the NW(10-10) surface (space group P63/mmc, No. 194) (7.3 Å thick film) was studied in PBEsol, where its density of states within about 0.2 eV of the Fermi energy equals 0.439 states/eV per atom. the IK(110) surface (space group Pm-3m, No. 221) (12.3 Å thick film) was studied in PBEsol+D3 (remark: doubtful: it includes the strain energy of another functional's geometry), where its specific surface energy equals 0.26 J m-2. In experiments on IK (Fm-3m), the surface energy is 0.139 J/m² ((001) face, extrapolated to 0 K, cleavage or contact angle). Within PET-MAD-S 1.6 (machine-learned potential), a neutral molybdenum-on-tantalum antisite (Mo_Ta) in MoS4Ta (space group P-6m2, No. 187) (24-atom supercell, referenced to the pure elements) (remark: doubtful: it includes the strain energy of another functional's geometry) is found to have an E_form of 0.42 eV. Within optB86b-vdW, the hexagonal MoP(11-20) surface (6.5 Å thick film) is found to have a density of states within about 0.2 eV of the Fermi energy of 0.788 states/eV per atom. Pt2GeSi (space group Pmn21) was studied in LDA (remark: doubtful: it includes the strain energy of another functional's geometry), where its ΔHf equals -0.61 eV atom⁻¹. Within PW91, the (10-10) surface of Hf3As2S3 (space group P-62m) (18.6 Å film) is found to have a WF of 4.23 eV. Within PBEsol, Al2InO6Sc (space group R3, No. 146) is found to have a unit-cell parameter a of 5.105 Å and a lattice parameter c of 13.26 Å. Within r2SCAN, Ti substituting for Ta in Li2TaSbO6 (space group R3) (1 in 4) is found to have a unit-cell parameter a of 5.110 Å, a lattice parameter c of 13.70 Å, a mean distance between the dopant and its 6 nearest neighbours of 1.977 Å and a relative variation of the volume per atom of -0.503 %.